At the r2SCAN with spin–orbit coupling + Boltzmann transport with a constant mean free path level, LiIn in Fd-3m (r2SCAN-relaxed structure) (remark: the same calculation in r2SCAN missed its lab check; the lattice has imaginary phonons at 295 K in one or more functionals; the mean Hall coefficient's sign depends on the scattering that is assumed) shows a weak-field ordinary Hall coefficient at 295 K of -4.24 ×10⁻¹⁰ m³/C.
According to PBEsol, ZrO2:La,Y (P21/c monoclinic), La on 3.12% and Y on 3.12% of cation sites, compensating vacancies on 1.56% of O sites (fully relaxed Zr30LaYO63 supercell, one special quasi-random structure) (remark: not checked against measurements) has an ε∞ (mean) of 5.24.
According to RPBE + transition-state theory with r2SCAN vibrations, Zr4Al3 in P6/mmm (Al excess of 0.2 at.%) (remark: the same calculation in r2SCAN missed its lab check on diffusion in compounds; leaves out a mechanism that could be faster; a lower path may exist) has a local Arrhenius slope −kB ∂ln D/∂(1/T) at 300 °C for net-transport, non-tracer D of Al along c of 4.15 eV, a log10 of the mass-transport (non-tracer) diffusion coefficient of Al along the c axis in cm²/s at 100 °C of -56.4, a log10 of the mass-transport (non-tracer) diffusion coefficient of Al along the c axis in cm²/s at 300 °C of -36.8 and a log10 of the mass-transport (non-tracer) diffusion coefficient of Al along the c axis in cm²/s at 400 °C of -31.4.
According to B3LYP-D4/C-PCM with no outer waters, the aqueous [Ni(H2PO4)(H2O)5]⁺ ion (octahedral, triplet, ligand bound by 1 phosphoryl O, protonated at phosphoryl O ×2; ligand, in any protonation state: phosphate) has an O–H bond length for the most positively charged H of 0.973 Å, a ZPE of 429.5 kJ/mol and a CN of Ni of 6.
At the rev-vdW-DF2 level, one Li atom on free-standing monolayer 1H-TaS2 with one S vacancy in the upper face (where it lands from above) (remark: the same calculation in r2SCAN+rVV10 missed its lab check) shows a h above the central plane of the sheet of 3.04 Å.
According to r2SCAN+rVV10, a substrate-free HfO2 film with a thickness of 6 cation layers, cut parallel to the (001) plane of the polar Pca21 crystal (polar c axis, 1 O replaced by 2 F apiece on each surface per 26 Å² cell, faces labeled by the as-cut polarization) (remark: not checked against measurements; the film left that phase as it relaxed, and what it became depends on the search) has a separation of cation layers 1 and 2 (layer 1 at the face with positive polarization charge) of 2.593 Å, a separation of cation layers 2 and 3 (layer 1 at the face with positive polarization charge) of 2.622 Å, a separation of cation layers 3 and 4 (layer 1 at the face with positive polarization charge) of 2.612 Å, a separation of cation layers 4 and 5 (layer 1 at the face with positive polarization charge) of 2.609 Å and a separation of cation layers 5 and 6 (layer 1 at the face with positive polarization charge) of 2.626 Å.
At the B2GP-PLYP-D3(BJ)//ωB97X-D3(BJ) level, the gas-phase dissociative electron attachment e⁻ + Al(OiPr)3 → Al(OiPr)2⁻ + OiPr (remark: not checked against measurements) shows a 0 K thermochemical limit for the reaction of 3.58 eV.
At the RPBE level, an isolated Rh atom adsorbed on the bare Ta termination of θ-TaN(0001) (remark: the same calculation in r2SCAN+rVV10 missed its lab check on barriers) shows a lowest-barrier direction's hop activation energy of 0.427 eV.